Calculated properties

We ran DFT-r2SCAN on Sc12Co5Bi (Immm) and found that its largest sphere-integrated spin magnetic moment is 1.37 μB.
We ran DFT-r2SCAN on Co2YLaSi2 (P4mm) and found that its largest sphere-integrated spin magnetic moment is 0.86 μB and its energy of the most stable non-altermagnetic spin configuration with respect to the most stable altermagnetic one is -86 meV per magnetic atom.
When ZnAu3Sc2 (P-3m1) is calculated with DFT-r2SCAN, the N_3d(EF) of Sc in states/(eV·Sc atom) is 0.81, the N_5d(EF) of Au in states/(eV·Au atom) is 0.075 and the N_3d(EF) of Zn in states/(eV·Zn atom) is 0.006.
When Y2Sc2Rh (C2/c) is calculated with DFT-r2SCAN, the ⟨V_Bader⟩(Y) is 23.6 Å3, the ⟨V_Bader⟩(Sc) is 19.6 Å3 and the ⟨V_Bader⟩(Rh) is 38.5 Å3.
When TaFeSr2O6 (Fm-3m) is calculated with r²SCAN + spin-orbit coupling, the magnetic anisotropy constant K is -0.058 MJ/m³ and the magnetic anisotropy energy (MAE) is -0.046 meV per magnetic atom.
We ran r²SCAN+rVV10 shifted to the HSE06 gap on C14H14Cl2CoN4 (P2_1) and found that its static index of refraction (electronic only) is 1.69, its electronic part of the relative permittivity (εel) is 2.87, its refractive index at 589 nm is 1.72, its long-wavelength birefringence is 0.124, its birefringence value (Δn) at λ = 589 nm is 0.132 and its Abbe number is 42.
When Mg2La2Ca (Cmcm) is calculated with DFT-r2SCAN, the ⟨V_Bader⟩(Ca) is 18.4 Å3, the ⟨V_Bader⟩(La) is 38.0 Å3 and the ⟨V_Bader⟩(Mg) is 35.0 Å3.
When La2Mg2Ag9In (C222) is calculated with DFT-r2SCAN, the volume per atom is 20.7 Å^3/atom.
When GaRh4Y4 (C2/m) is calculated with DFT-r2SCAN, the volume per atom is 20.6 Å^3/atom.
When ReYbSr2O6 (Fm-3m) is calculated with DFT-r2SCAN, the Js is 0.084 T and the spin polarization at the Fermi level is 100 %.
We ran r²SCAN+rVV10 on Zn2O2F4 (C2/m) and found that its linear pressure coefficient of Eg is -36.2 meV/GPa, its calculated derivative of the band gap with respect to ln V is 0.49 eV, its calculated direct band gap deformation potential ∂Eg,dir/∂ln V is 0.47 eV, its logarithmic volume derivative of the magnetic moment is 0.01 and its incompressibility K is 13.6 GPa.
We ran DFT-r2SCAN on Zn5TaZr4 (P4/mmm) and found that its closest Ta–Zn contact distance is 2.75 angstrom and its closest Zr–Zn contact distance is 2.87 angstrom.
When pyrochlore Os2KO6 is calculated with DFT-r2SCAN (remark: With all its spins parallel, the crystal lies 57 meV per spin above this order in r2SCAN, which is far less than in the model. So its spins don't follow the model, and none of these values can be relied on), the Curie–Weiss temperature is -865 K.
We ran r²SCAN+U shifted to the HSE06 gap on Sr(VO)2(PO4)2 (Fdd2) and found that its direct absorption onset at α = 1 μm⁻¹ is 3.50 eV, its calculated absorption onset relative to the band gap is 0.28 eV, its direct absorption onset at α = 10 μm⁻¹ is 5.06 eV, its α at 589 nm (direct transitions only) is 0.00 per μm and its theoretical maximum power conversion efficiency of a 0.5 μm thick solar cell from direct absorption is 1.2 %.
We ran r²SCAN+rVV10 on CsNaZnTe2 (C2/c) and found that its energy separation between the two highest valence bands is 0.02 eV.
We ran DFT-r2SCAN on PdCs3F6 (P4/mnc) and found that its electron density-of-states effective mass is 3.2 m₀, its NC (300 K) is 1.4e+20 cm⁻³, its energy offset of the next same-spin conduction band is 0.02 eV, its hole DOS effective mass is 19 m₀, its effective valence band density of states (300 K) is 2e+21 cm⁻³ and its E(VB) − E(VB−1) in the spin channel of the valence-band maximum is 0.00 eV.